First-principles data

| Formula | Symmetry | System | Method | Remark | Result |
|---|---|---|---|---|---|
| LaTi7Ni4 | Imm2, No. 44 | two widely spaced dopants | r2SCAN+SOC | - | density of states within about 0.4 eV of the Fermi energy 1.364 states/eV per atom |
| UReB3 | P63/mmc | Zr substituting for U, 1 in 12 | r2SCAN+D3(BJ)+SOC | - | density of states within about 0.4 eV of the Fermi energy 0.595 states/eV per atom |
| Ti2W2C3 | R3m, No. 160 | - | HISS | - | density of states within about 0.4 eV of the Fermi energy 0.267 states/eV per atom |
| FeNi14Si | P4/mmm, No. 123 | neutral vacancy on the Ni sublattice (site 4 of 5), supercell size: 32 atoms | r²SCAN | - | density of states within about 0.4 eV of the Fermi energy 0.925 states/eV per atom; spin polarization ratio near the Fermi energy -62.22 %; total spin moment m_s of the cell 22.78 μ_B; maximum site-projected spin moment 3.174 μ_B |
| YNi11Si | C2/m | - | GGA-PBEsol | - | density of states within about 0.4 eV of the Fermi energy 1.540 states/eV per atom; spin polarization ratio near the Fermi energy -13.43 %; maximum site-projected spin moment 0.186 μ_B |
| Ca4RhPd3 | P4/mmm, No. 123 | neutral vacancy on the Pd sublattice (site 1 of 3), supercell size: 32 atoms | HSE | - | density of states within about 0.4 eV of the Fermi energy 0.292 states/eV per atom |
| La3ScSn12 | P4/mmm, No. 123 | neutral vacancy on the Sn sublattice (site 1 of 5), supercell size: 32 atoms | r2SCAN+SOC | - | density of states within about 0.4 eV of the Fermi energy 0.524 states/eV per atom |
| La4PdNi | P4/mcc, No. 124 | - | HSE | - | density of states within about 0.4 eV of the Fermi energy 0.917 states/eV per atom |
| HfAu6In | C2/m | - | HSE | - | density of states within about 0.4 eV of the Fermi energy 0.189 states/eV per atom |
| rhombohedral Mn5Al8 | - | vanadium replacing Al (next to 9 Al and 3 Mn), substituted fraction x = 1/16 | r²SCAN | doubtful: the cells may be in different spin or electronic states, so their differences needn't come from the stated change | density of states within about 0.4 eV of the Fermi energy 0.499 states/eV per atom; spin polarization ratio near the Fermi energy -21.13 %; total spin moment m_s of the cell 20.46 μ_B; maximum site-projected spin moment 3.572 μ_B |
| La2BiTe | R-3m | P substituting for Te, 1 in 7 | r²SCAN | - | density of states within about 0.4 eV of the Fermi energy 0.444 states/eV per atom |
| four-layer hexagonal BaRuO3 | - | - | GGA-PBEsol | - | density of states within about 0.4 eV of the Fermi energy 0.612 states/eV per atom |
| TiCo | Pnma | - | LDA | - | density of states within about 0.4 eV of the Fermi energy 0.872 states/eV per atom |
| Y3MnAl3Ge2 | P-62m, No. 189 | - | HSE12s | not the ground state | density of states within about 0.4 eV of the Fermi energy 0.340 states/eV per atom; spin polarization ratio near the Fermi energy -1.63 %; maximum site-projected spin moment 4.194 μ_B |
| NbV4Pt5 | P4/mmm, No. 123 | Au replacing Pt (site 3 of 3), x_Au = 20% | LDA | - | density of states within about 0.4 eV of the Fermi energy 0.925 states/eV per atom |
| Co3GaGe2 | P6/mmm, No. 191 | - | GGA-PBEsol | - | density of states within about 0.4 eV of the Fermi energy 0.890 states/eV per atom; spin polarization ratio near the Fermi energy -26.18 %; maximum site-projected spin moment 0.206 μ_B |
| phi-AgIn2 | I4/mcm | Pt substituting for Ag, 1 in 8 | GGA-PBEsol | - | density of states within about 0.4 eV of the Fermi energy 0.374 states/eV per atom |
| TiNi2Cu | P4/mmm, No. 123 | Pt replacing Ni, x_Pt = 12.5% | GGA-PBEsol | - | density of states within about 0.4 eV of the Fermi energy 0.526 states/eV per atom |
| PtTa2S6 | C2/m, No. 12 | P replacing S (site 1 of 3), substituted fraction x = 1/18 | SOGGA | - | density of states within about 0.4 eV of the Fermi energy 0.196 states/eV per atom |
| Hf5Si4 | P41212 | - | GGA-PBEsol | - | density of states within about 0.4 eV of the Fermi energy 0.500 states/eV per atom |
| Ni2MoGe3 | Pmc21, No. 26 | Al replacing Ge (next to 4 Mo and 2 Ni), substituted fraction x = 1/12 | optB88-vdW | - | density of states within about 0.4 eV of the Fermi energy 0.349 states/eV per atom |
| ScNi2 | Fd-3m | - | mBEEF | - | density of states within about 0.4 eV of the Fermi energy 0.743 states/eV per atom |
| YPd7 | Fm-3m | Ta substituting for Y, 1 in 4 | AM05 | doubtful | density of states within about 0.4 eV of the Fermi energy 1.038 states/eV per atom |
| Ti5TaAl2C4 | P-3m1, No. 164 | - | N12 | - | density of states within about 0.4 eV of the Fermi energy 0.365 states/eV per atom |